DFT results

According to DFT (LDA), a Sr2TcO4(001) slab in #139 (6.4 Å thick) has a computed band-gap energy of 0.00 eV. According to DFT-PBEsol, a Zr4CN3(110) slab in #123 (4.6 Å thick) has a γ_surf of 1.74 J/m². According to MS-PBEl, a neutral Sc-on-Ag antisite in Sc2AgSi2 in P4/mbm (30-atom cell, from the pure elements) (remark: doubtful: it includes the strain energy of another functional's geometry) has a defect formation enthalpy ΔHf of -0.03 eV. At the r²SCAN+rVV10 level, Sn5PbSe8 in C2/m shows a formation enthalpy of -0.43 eV/atom. At the OFR2 level, Au8Ag3In2 in Cmmm (remark: doubtful: it includes the strain energy of another functional's geometry) shows a formation enthalpy of -0.07 eV/atom. At the hybrid DFT (HSE06) level, an Au2Ag2SnBi(100) slab in #107 (4.1 Å thick) shows a vacuum work function of 3.63 eV. At the GW (G₀W₀@r²SCAN) level, Pb7S6Se in #148 shows a computed max. energy gap near EF of 0.783 eV and a computed HOMO-LUMO gap of 0.783 eV. At the hybrid DFT (HSE06) level, the (100) surface of HgSe in Pmn21 (9.8 Å film) shows a computed Eg (direct) of 0.791 eV. When bulk HgSe (F-43m) is measured, the band gap is 0.0 eV (zero-gap material). At the optPBE-vdW level, a neutral rubidium monovacancy in RbMnSe2 in #119 (36-atom supercell) shows a mean density of states in a window of roughly ±0.4 eV centred on EF of 0.509 states/eV per atom, a spin polarisation of the electronic states near the Fermi level of 87.53 %, a total magnetic moment per cell of 35 μ_B and a maximum local spin moment of 3.681 μ_B. At the DFT (r2SCAN) level, a Zr5FePt2(100) slab in #55 (10.7 Å thick) shows an avg. NN distance rNN of 2.524 Å, a geometric slab thickness excluding atomic radii of 9.567 Å and a min. internuclear distance of 2.235 Å. According to MEAM (force field), Mn3Fe3Co in R3m (remark: not the ground state) has an elastic modulus C44 of 35.51 GPa, a Poisson's ratio νH in the Hill approximation of 0.370, an isotropic aggregate VP of 5.349 km s⁻¹, a transverse acoustic velocity vT in polycrystalline form of 2.426 km s⁻¹ and a Debye temperature (elastic) of 356.4 K. At the hybrid DFT (HSE06) level, a neutral indium monovacancy in ordered HgIn0.5Al0.5Cl2 in #8 (32-atom supercell) shows a computed max. energy gap near EF of 1.523 eV and a computed HOMO-LUMO gap of 0.000 eV. According to DFT-PBEsol, a TiPtAuCu(100) slab in #119 (11.7 Å thick) has a vacuum work function of 4.96 eV. At the DFT (r2SCAN) level, PtNi6Zn2 in #12 shows a cell volume per atom of 11.6 Å³/atom. At the SG4 level, an Au2Cu2Sn(100) slab in #127 (6.9 Å thick) (remark: doubtful: it includes the strain energy of another functional's geometry) shows a γ_surf of 1.05 J/m². According to optB88-vdW, a neutral gallium monovacancy (next to 2 Ga and 8 Nb) in Nb10Ga3Sn3 in #1 (32-atom supercell) has a mean density of states in a window of roughly ±0.4 eV centred on EF of 0.700 states/eV per atom. According to r²SCAN+D3(BJ)-ATM, Cu7IrAl8O16 in #10 (large pair separation) has a total magnetic moment per cell of 4 μ_B and a maximum local spin moment of 0.859 μ_B. According to DFT-PBEsol, cobalt-site rhodium in CoCuO3 in #148 (sublattice concentration 1/8) (remark: doubtful: the cells may be in different spin or electronic states, so their differences needn't come from the stated change) has a total magnetic moment per cell of 0.175 μ_B. At the HSEsol level, a NbPd2(110) slab in #139 (11.8 Å thick) shows a vacuum work function of 4.82 eV. At the r²SCAN+D3(BJ) level, Bi4SSeTe4 in Cm shows a formation enthalpy of -0.31 eV/atom. According to r²SCAN+rVV10, neutral copper on the aluminum site in Zr3PdCu2Al3 in #157 (vs. pure elements, 27 atoms/cell) has a defect formation enthalpy ΔHf of 1.35 eV. At the PBEsol+DMFT level, Al2MnWO8 in #65 shows a largest lasting magnetic moment of any d shell in the paramagnetic regime of 2.949 μ_B and a maximum equal-time d-shell moment of 3.151 μ_B. According to DFT-PBEsol, TiZnGa in P63/mmc has an elastic modulus C33 of 207.6 GPa, an elastic modulus C44 of 95.99 GPa, a Poisson's ratio νH in the Hill approximation of 0.219, an isotropic aggregate VP of 5.931 km s⁻¹, a transverse acoustic velocity vT in polycrystalline form of 3.559 km s⁻¹ and a Debye temperature (elastic) of 477.3 K. According to hybrid DFT (HSE06), Cs2YbBr4 in #139 has a CBM effective mass of 0.36 mₑ.